Simulation summary

Task: estimate the HSE06 result for the In$_{Ga}$–Li$_{Ga}$ pair in monoclinic Ga$_2$O$_3$ (charge -1, spin 1/2, on the Ga site with 4 O at a mean 1.84 Å and the Ga site with 6 O at a mean 2.00 Å, about C1 symmetry, nucleus: Ga with 6 O at 1.92 to 2.07 Å, 1.98 Å from the atom with the most spin) (remark: the isotropic part lacks core polarization).
Answer: gallium-69 contact hyperfine constant -71.3 MHz and dipolar hyperfine coupling T(⁶⁹Ga) (A∥ = A$_{iso}$ + 2T) -0.75 MHz

Task: estimate the ωB97M-V/SMD//B3LYP-D4 result for the intermediate in the aqueous oxidation of the Si-H bond of SiH(GeH3)2-H (a cluster model of SiGe) by H2O2 with HF (3 further explicit waters, etchant at 1 mol/L, its parts already together, multistep oxidation; at this point: adduct).
Answer: Si-H Wiberg bond order (bond to the leaving group) 0.89, intrinsic atomic orbital partial charge on the central silicon atom 0.52 e, IAO partial charge of the leaving hydrogen atom -0.16 e and Wiberg bond index (WBI) for the new Si-O bond 0.31